Calculated properties

Crystal  Symmetry  System  Method  Remark  Result  observed
Pb5STe4  I4/mmm, #139  +2% equibiaxial strain in (001)  AM05  doubtful  hole mass (harmonic mean over directions) 0.135 m_e  -
BaLu2Zr  P-6m2  -  PET-OMat-S (machine-learned potential)  without LO-TO splitting  top optical phonon 146 cm-1  -
ZrSSe  -  nanosheet, cell parameters taken from TiSSe  PBEsol  -  density of states within about 0.2 eV of the Fermi level 0.277 states/eV per atom  -
CsFe2SiAs  I4mm  -  PBEsol  -  volume 20.8 Å³/atom  -
yttrium gallium aluminum nitride (Y2GaAlN4)  P3m1, #156  3 GPa  SCAN  -  computed smallest direct gap 2.022 eV  -
lithium lanthanum titanium oxide (Li2La2Ti3O10)  I4/mmm, #139  -  PET-OMat-S+D3(BJ) (machine-learned potential)  -  volume 11.4 Å³/atom  -
ZnGeN2  P-6m2  -  MACE-MPA-0 (machine-learned potential)  doubtful: it includes the strain energy of another functional's geometry  energy of formation 0.67 eV/atom  -
europium ruthenium germanide (EuRu2Ge)  P63/mmc, #194  -  PBE+U  -  energy of formation -0.13 eV/atom  -
GaB2AsSb2  Imm2, #44  -  PET-OMat-S (machine-learned potential)  -  volume 20.0 Å³/atom  -
vanadium molybdenum arsenide (V4MoAs3)  I4/mcm, #140  -  PBE  -  volume 14.3 Å³/atom  -
CuInSn2O6  Pmm2  -  LDA  -  density of states within about 0.2 eV of the Fermi level 0.246 states/eV per atom; largest spin moment on one atom 0.000 μB; spin polarisation near the Fermi level -65.05 %  -
KCNS  Pbcm  -  HSE06@PBE  -  computed smallest direct gap 5.336 eV  -
lanthanum scandium aluminum oxide (LaScAl2O6)  Imm2, #44  +1.5% equibiaxial strain in (010)  PBEsol  -  energy relative to the unstrained cell 5.092 meV/atom; mean in-plane stress, positive in tension 5.507 GPa  -
AuAg9In2 intermetallic  Cmmm, #65  -  PBE  doubtful: it includes the strain energy of another functional's geometry  energy of formation -0.04 eV/atom  -
strontium titanium tantalum oxide (Sr2TiTaO6)  P4/mmm, #123  -  PBEsol  -  density of states within about 0.2 eV of the Fermi level 0.199 states/eV per atom  -
magnesium indium hafnium oxide (MgIn2HfO6)  P-3m1, #164  +2.25% uniaxial strain parallel to [11-20]  optB88-vdW  -  mean electron mass 0.31 m_e  -
In2AsSb  P3m1, #156  -  PET-OMAD-S (machine-learned potential)  -  volume 31.4 Å³/atom  -
InCr2SbO8  C2/c, #15  -  PBE+U  -  volume 10.8 Å³/atom  -
HfTaMo2 intermetallic  P4/mmm, #123  -  PBEsol  -  volume 17.0 Å³/atom  -
Fe5CuSe6  R-3  -  PBE  -  net moment 0.84 μB/atom  -
hcp technetium  -  -  PBEsol  -  density of states within about 0.2 eV of the Fermi level 1.006 states/eV per atom; Drude plasma energy (mean over directions) 8.067 eV; Drude plasma energy (in the basal plane) 7.492 eV; Drude plasma energy (along c) 9.110 eV; resistivity times mean free path, ρλ (mean over directions) 4.923 10⁻¹⁶ Ω m²; resistivity times mean free path, ρλ (in the basal plane) 5.650 10⁻¹⁶ Ω m²  -
silver titanium chromium fluoride (Ag6TiCr2F18)  P-3m1, #164  -  r2SCAN  -  largest spin moment on one atom 2.720 μB  -
zirconium ruthenium phosphide (ZrRuP)  Pnma, #62  -0.5% uniaxial strain parallel to [001]  PET-MAD-S 1.6 (machine-learned potential)  -  volume 15.3 Å³/atom  -
cadmium sulfide (CdS)  P63/mmc, #194  +2% uniaxial strain parallel to [11-20]  PBEsol  doubtful  mean electronic relative permittivity 9.909; long-wavelength refractive index (mean over directions) 3.148  unstrained CdS (P63mc): electronic permittivity 5.3; unstrained CdS (wurtzite, P63mc): refractive index 2.529